The (110) surface plane of tetragonal ScHfIr$_2$ (space group P4/mmm) (11.0 Å slab) was studied in r2SCAN meta-GGA, where its density of states N(E) averaged over approximately E$_F$ ± 0.2 eV equals 0.663 states/eV per atom.

Within r2SCAN meta-GGA, the (001) surface of Y2SiS (space group I41/amd) (11.3 Å film) is found to have a density of states N(E) averaged over approximately E$_F$ ± 0.2 eV of 0.112 states/eV per atom.

The (110) surface plane of tetragonal AgCuAl$_3$ (space group I4mm) (7.9 Å slab) was studied in DFT (PBEsol), where its density of states N(E) averaged over approximately E$_F$ ± 0.2 eV equals 0.461 states/eV per atom.

The (10$\bar{1}$0) surface plane of rhombohedral LaRu$_2$NiGa$_4$ (space group R$\bar{3}$m) (4.8 Å slab) was studied in HSE06 hybrid DFT, where its density of states N(E) averaged over approximately E$_F$ ± 0.2 eV equals 0.471 states/eV per atom.

SrCaRhGa (space group R3m) was studied in rMS-RPBEl, where its density of states N(E) averaged over approximately E$_F$ ± 0.2 eV equals 0.711 states/eV per atom.

Within r2SCAN meta-GGA, tetragonal Sc$_4$TiIn$_5$ (space group P4/mmm) (remark: doubtful) is found to have a density of states N(E) averaged over approximately E$_F$ ± 0.2 eV of 0.558 states/eV per atom and a spin polarization ratio near the Fermi energy of 27.19 %.

tetragonal Np$_2$Ni$_2$In (space group P4/mbm) was studied in PBEsol+SOC (remark: not the ground state), where its density of states N(E) averaged over approximately E$_F$ ± 0.2 eV equals 2.523 states/eV per atom, its highest spin moment of any atom equals 2.979 μ_B and its maximum absolute local orbital moment equals 2.920 μ_B.

The (11$\bar{2}$0) surface plane of hexagonal Ti$_4$C$_2$PSe (space group P$\bar{6}$m2) (6.4 Å slab) was studied in r2SCAN meta-GGA, where its density of states N(E) averaged over approximately E$_F$ ± 0.2 eV equals 0.506 states/eV per atom.

Within r2SCAN+D3(BJ), an atomically thin sheet of trigonal Li$_2$RuBr$_6$ (space group P$\bar{3}$1m) (layer count 1) (remark: doubtful: the run may have ended in a false, metastable or unconverged electronic or spin state) is found to have a density of states N(E) averaged over approximately E$_F$ ± 0.2 eV of 0.496 states/eV per atom.

Within DFT (PBEsol), the (010) surface plane of orthorhombic MoPAs (space group Cmc2$_1$) (11.5 Å slab) is found to have a density of states N(E) averaged over approximately E$_F$ ± 0.2 eV of 0.344 states/eV per atom.

The (0001) surface of Mn3N2 (space group R-3c) (9.1 Å film) was studied in DFT-LDA, where its density of states N(E) averaged over approximately E$_F$ ± 0.2 eV equals 0.785 states/eV per atom, its spin polarization ratio near the Fermi energy equals 8.72 % and its highest spin moment of any atom equals 2.394 μ_B.

Within HISS, the (010) surface of YIrGe (space group Pnma) (6.4 Å film) is found to have a density of states N(E) averaged over approximately E$_F$ ± 0.2 eV of 0.386 states/eV per atom.